Computed values

Task: estimate the DFT (PBEsol) result for cubic K₃SeO₄H (P4̄3m).
Answer: direction-averaged hole mass m_h (harmonic mean) 1.838 m_0, modulus of rigidity (Hill average) 14.28 GPa, Young's modulus (Voigt–Reuss–Hill average) 36.29 GPa, second-order elastic constant C11 41.00 GPa and second-order elastic constant C12 19.05 GPa

Task: estimate the PET-OMat-S+D3(BJ) (machine-learned potential) result for trigonal HgBe₇S₅Se₃ (P3m1).
Answer: V/N 16.2 Å^3/atom

Task: estimate the r2SCAN+SOC result for orthorhombic CsMgAuSe₂ (Cmme).
Answer: formation energy -1.14 eV atom⁻¹

Q: What does r2SCAN meta-GGA give for CaPtPb2O6 (Cmmm) (+4.5% uniaxial strain along [100]) (remark: doubtful: the average over energy may be far from the value at the Fermi level itself, and can even change the other way)?
A: The mean density of states in a window of roughly ±0.2 eV centred on E_F is 0.161 states/eV per atom.

Task: estimate the PBEsol+DMFT result for trigonal TiPt₂S₃Se₃ (P3m1) (biaxially strained by -1.5% in the (0001) plane).
Answer: largest persistent d-electron local moment in the paramagnet 0.000 μB and highest instantaneous on-site magnetic moment of the d electrons 1.454 μB

Task: estimate the WC result for ω-niobium metal (+3% strain along the [11̄00] axis, no transverse cell relaxation).
Answer: calculated E_g 0.00 eV
As measured, unstrained Nb (phase not stated) has a band gap of 0 eV (a metal, no gap).

Task: estimate the HSE06 hybrid DFT result for monoclinic Cd₃Sc₃As₃Se₂S (Cm) (remark: doubtful: it includes the strain energy of another functional's geometry).
Answer: mixing energy relative to CdScAsS and CdScAsSe in the R3m structure 0.026 meV per atom

Task: estimate the MACE-MPA-0 (machine-learned potential) result for trigonal TaSi₄C₅ (P3m1) (remark: without LO-TO splitting).
Answer: highest optical phonon frequency at Γ 827 cm-1

Task: estimate the DD-r2SCANH result for cubic Ca₃AsBr₃ (Pm3̄m).
Answer: calculated E_g 3.30 eV

Q: What does PET-MAD-S 1.6 (machine-learned potential) give for cubic TiPtCu₄ (F4̄3m)?
A: The v_L (polycrystal) is 4.859 km s⁻¹, the polycrystalline transverse sound velocity is 2.591 km s⁻¹ and the Debye temperature (elastic) is 369.5 K.

Q: What does TM give for tetragonal ordered TiPtSn₀.₅Si₀.₅ (P4̄m2)?
A: The V/N is 18.0 Å^3/atom.

Q: What does r2SCAN meta-GGA give for KNaMg2Si4O10F2 (C2/m) (-4.5% uniaxial strain along [100])?
A: The distance from Si to its farthest first-shell neighbor is 1.646 Å and the mean transverse strain ε_trans is 1.146 %.

Q: What does HSE06 hybrid DFT give for pyrite-type MgTe2 (Pa-3) (remark: doubtful: it includes the strain energy of another functional's geometry)?
A: The formation energy is -0.71 eV atom⁻¹.

Task: estimate the SevenNet-l3i5+D3(BJ) (machine-learned potential) result for orthorhombic Cs₂PbBrI₃ (Immm) (biaxially strained by +1.6% in the (001) plane).
Answer: V/N 51.8 Å^3/atom

Task: estimate the DFT (PBEsol) result for orthorhombic LaYPtZn (Amm2).
Answer: softest optical mode frequency at q = 0 (negative if unstable) 65.74 cm-1, dimensionless electron–phonon coupling λ_el-ph 0.574 and electron mean free path λ (300 K) 2.900 nm

Task: estimate the optB88-vdW result for triclinic Ag₂GaBTe₃Se (P1) (remark: doubtful: it includes the strain energy of another functional's geometry).
Answer: mixing energy relative to Ag₂GaBSe₄ and Ag₂GaBTe₄ in the I4̄ structure 6.673 meV per atom

Task: estimate the vdW-DF2 result for monoclinic Ca₂LaNbO₆ (C2/m).
Answer: V/N 15.3 Å^3/atom

Task: estimate the PBEsol+D3(BJ) result for monoclinic CuAgSn₂N₂O₂ (Pm).
Answer: mean density of states in a window of roughly ±0.2 eV centred on E_F 0.050 states/eV per atom

Task: estimate the HSE06 hybrid DFT result for orthorhombic Ti₂Ru₅Ir (Amm2).
Answer: calculated E_g 0.00 eV

Q: What does MACE-MPA-0 (machine-learned potential) give for tetragonal ordered Zr₂As₀.₇₅P₀.₂₅ (I4mm)?
A: The incompressibility is 147 GPa.

Q: What does SevenNet-0 (machine-learned potential) give for ScZrO (P4/nmm)?
A: The incompressibility is 128 GPa.

Q: What does MACE-MPA-0 (machine-learned potential) give for rhombohedral Ni₃PtAu₄ (R3̄m)?
A: The second-order elastic constant C44 is 49.97 GPa, the maximum phonon frequency at Γ (simulation cell) is 202.1 cm-1, the mixing energy relative to PtAu and NiAu in the R3̄m structure is -5.266 meV per atom, the Voigt-Reuss-Hill Poisson ratio ν_VRH is 0.367, the v_L (polycrystal) is 3.784 km s⁻¹ and the polycrystalline transverse sound velocity is 1.733 km s⁻¹.

Q: What does HSE06 hybrid DFT give for half-Heusler MgPtSb (F-43m) (+1% biaxial strain in the (110) plane)?
A: The calculated E_g is 0.00 eV.

Task: estimate the DFT (PBEsol) result for triclinic GaPO₂Se₂ (P1).
Answer: V/N 20.8 Å^3/atom